First-principles data

r2SCAN + Boltzmann transport with a constant mean free path run on Y5Ir2 (C2/c, #15), r2SCAN-relaxed structure, b < c < a (remark: this method missed its lab check; a component's sign depends on the scattering that is assumed; the bands' parts of the mean Hall coefficient nearly cancel, so unequal scattering could change even its sign) finished: ordinary Hall coefficient R0 in the weak-field limit at 295 K, averaged over directions (negative for electron-like carriers) = -2.45 ×10⁻¹⁰ m³/C
transition-state theory on rev-vdW-DF2//r2SCAN+rVV10 run on amorphous WO3 with 4.1 OH per nm² (a model of tungsten's native oxide), reaction butanal → C4H7O* + H* (by C-H scission), 1.46 nm² cell, gas at 10 Pa (remark: this method missed its lab check on sticking probabilities; a higher saddle may lie on the way; an unconfirmed saddle; its electronic state is in doubt; one patch of a glass that a learned potential made; with estimated vibrations) finished: lg(k/s⁻¹) for the reaction starting from the adsorbed state, 250 °C = -10.5
HSE run on Cu2O (Pn-3m), vacancy of Cu, in its lowest form at each charge (remark: not checked against measurements) finished: change in defect formation energy at -1.5% volumetric strain under hydrostatic deformation, charge state -1, Fermi level at the VBM = -78 meV, change in defect formation energy at +1.5% volumetric strain under hydrostatic deformation, charge state -1, Fermi level at the VBM = 45 meV, change in defect formation energy at -2% biaxial strain in the (001) plane, most favorable orientation, charge state -1, Fermi level at the VBM = -90 meV, change in defect formation energy at +2% biaxial strain in the (001) plane, most favorable orientation, charge state -1, Fermi level at the VBM = -83 meV, strain-induced shift in formation energy for the lowest-energy defect orientation, uniaxial stress along [110], -1% strain, q = -1, EF = E_VBM = -31 meV, strain-induced shift in formation energy for the lowest-energy defect orientation, uniaxial stress along [110], +1% strain, q = -1, EF = E_VBM = -19 meV
HSE06-D3//r2SCAN+rVV10 run on Si(nPr)Cl3 adsorbed on hydroxylated monoclinic ZrO2(-111), with 4.5 bridging OH per nm², coverage 0.75 per nm², reacted: split into SiC3H7Cl2 (on O and Zr) and Cl (on Zr), 1 Si-Cl bond opened (remark: not checked against measurements; other products may be lower) finished: reactive adsorption energy from the gas (negative if exothermic) = -2.87 eV
r²SCAN run on CoSi2 (Fm-3m, #225), fluorite structure, [100] tension at a constant hydrostatic pressure of 8 GPa, other stress components relaxed, stress and strain relative to the hydrostatic state (remark: run without spin, though a magnetic state lies lower at the highest stress) finished: ε_trans (⊥ load, ⊥ [010]) at ε_axial = +1% = -0.4 %, ε_trans (⊥ load, ⊥ [010]) at ε_axial = +2.5% = -0.9 %, ε_trans (⊥ load, ⊥ [010]) at ε_axial = +5% = -1.8 %, ε_trans (⊥ load, ⊥ [010]) at ε_axial = +7.5% = -2.7 %, ε_trans (⊥ load, ⊥ [010]) at ε_axial = +10% = -3.5 %, ε_trans (⊥ load, ⊥ [010]) at ε_axial = +12.5% = -4.3 %
HSE06 on r2SCAN geometries run on a-InGaZnO (In:Ga:Zn = 1:3:6), In atom (bonded to 6 O at 2.08 to 2.27 Å), undefected host, quenched structure no. 2 (remark: such values missed their lab check, which had only other elements; a learned potential made the glass) finished: ¹¹⁵In quadrupolar coupling constant C_Q = -211 MHz
rev-vdW-DF2 run on reaction Al(CH3)(Cp)* → Al(Cp)* + CH3* on Al/Ir-terminated IrAl(110) (remark: this method puts whole depositions too far uphill) finished: ΔEr (each adsorbed species calculated separately) = 0.50 eV
HISS run on near-interfacial V_O in an amorphous ZrO2/SiO2 bilayer, both layers amorphous, in a-ZrO2 2.7 Å from interface 1, at a site bound to 3 Zr, Fermi energy at the a-ZrO2 valence-band edge, against the isolated O2 molecule (remark: one site in one model; includes a wider rearrangement of the stack; not converged with the cell's size; a lower structure may be missing; not checked against measurements) finished: formation energy of the +2 charge state = -4.38 eV